First-principles data

Q: What does PBEsol on r²SCAN+rVV10 geometries give for a P-3m1 hexagonal La2O3 (10-10) film, free-standing, 4 cation layers (Miller indices referred to a 3.9 × 3.9 × 6.1 Å cell, 2×1 surface cell, 5 H2O adsorbed per 48 Å² cell on each surface) (remark: not checked against measurements; sensitive to the arrangement of H)?
A: The magnitude of the vacuum-level step across the film is 0.00 eV.

Task: estimate the r²SCAN+rVV10 result for a t-ZrO2 (110) slab in vacuum (P42/nmc, 6 cation layers) (Miller indices referred to a 3.6 × 3.6 × 5.2 Å cell, 2 HF adsorbed per 26 Å² surface cell on each side) (remark: not checked against measurements; it may have no barrier to the lower form; sensitive to the arrangement of H; only metastable).
Answer: magnitude of the vacuum-level step across the film 0.00 eV

Task: estimate the HSE06 on r²SCAN+rVV10 geometries result for a t-Hf0.5Zr0.5O2 (112) slab in vacuum (P42/nmc, 8 cation layers) (indexed with a = 3.6 Å, b = 3.6 Å, c = 5.2 Å, alternating Hf/Zr planes, -1.5% in-plane biaxial strain, unpassivated) (remark: not checked against measurements).
Answer: magnitude of the vacuum-level step across the film 0.01 eV

Task: estimate the PBEsol on r²SCAN+rVV10 geometries result for a free-standing (110) film of 12 cation layers cut from anatase (I41/amd) TiO2 (with 1 HF taken up on each face per 25 Å² cell) (remark: not checked against measurements; sensitive to the arrangement of H).
Answer: magnitude of the vacuum-level step across the film 0.01 eV

Task: estimate the r²SCAN on r²SCAN+rVV10 geometries result for a free-standing (101)-cut membrane of rutile-structured GeO2 (P42/mnm) comprising 6 cationic layers (1:1 replacement of oxygen by NH, 2 per side in a 46 Å² (2×1) cell) (remark: not checked against measurements; sensitive to the arrangement of H).
Answer: magnitude of the vacuum-level step across the film 0.00 eV

Task: estimate the PBEsol on r²SCAN+rVV10 geometries result for a vacuum-separated HfO2 (210) slab containing 8 cation planes and constructed from the antipolar orthorhombic structure (space group Pbca) (Miller indices referred to a 10.0 × 5.2 × 5.0 Å cell, 3 H2O adsorbed per 73 Å² surface cell on each side) (remark: not checked against measurements; sensitive to the arrangement of H).
Answer: magnitude of the vacuum-level step across the film 0.01 eV